Task: estimate the PET-OMat-S (machine-learned potential) result for Lu3RuGa2Zn3 (P-62m) (on the lattice of Sc3RuGa2Zn3).
Answer: elastic constant C44 61.20 GPa, Poisson's ratio (Hill average) 0.352, longitudinal speed of sound in a polycrystal 3.985 km/s, transverse speed of sound in a polycrystal 1.903 km/s and elastic Debye temperature 244.8 K

Task: estimate the GGA-PBEsol result for Ti4FeAu3 (P4/mmm) (-1.5% biaxial strain in the (110) plane).
Answer: density of states within about 0.2 eV of the Fermi level 1.123 states/eV per atom, energy relative to the unstrained cell 4.959 meV/atom and mean in-plane stress, positive in tension -3.180 GPa

Q: What does LDA give for monoclinic C2I4O2Pt2 (C2/c) (at 1 GPa)?
A: The computed band gap is 1.44 eV.

Task: estimate the LDA result for monoclinic Cu7Pd3 (C2/m) (-1.2% uniaxial strain along [001]).
Answer: density of states within about 0.2 eV of the Fermi level 0.311 states/eV per atom